Simulation summary

## rhombohedral Rb<sub>3</sub>LiNp<sub>3</sub>S<sub>8</sub> [#166]
r2SCAN+rVV10 results
shortest Np–S bond length: 2.68 Å
shortest Li–S bond length: 2.79 Å
shortest Rb–S bond length: 3.27 Å

## monoclinic C<sub>2</sub>H<sub>2</sub>F<sub>3</sub>KO<sub>4</sub>S [#14]
r2SCAN+rVV10 results
shortest H–C bond length: 1.09 Å
shortest C–F bond length: 1.34 Å
shortest C–O bond length: 1.43 Å
shortest O–S bond length: 1.45 Å
shortest K–O bond length: 2.64 Å

## C12H14N4O3 [P-1]
r2SCAN+rVV10 results
shortest C–H bond length: 1.08 Å
shortest C–O bond length: 1.21 Å
nearest-neighbour N–N distance: 1.29 Å
shortest C–N bond length: 1.33 Å
nearest-neighbour C–C distance: 1.39 Å

## monoclinic Ra<sub>2</sub>AcNbO<sub>6</sub> [#12]
r2SCAN results
shortest Nb–O bond length: 2.01 Å
shortest Ac–O bond length: 2.47 Å
shortest Ra–O bond length: 2.81 Å